DFT results

When Sr₃LaAl₈ (Pmma, #51) is calculated with DFT-r2SCAN (remark: the magnetic order is undecided), the maximum local moment m_max is 0.20 μB, the saturation magnetisation μ_0M_s is 0.03 T and the absolute spin polarisation at the Fermi level is 5 %.
We ran r²SCAN+rVV10 on cubic perovskite SrNbO₃ and found that its K0 is 194 GPa.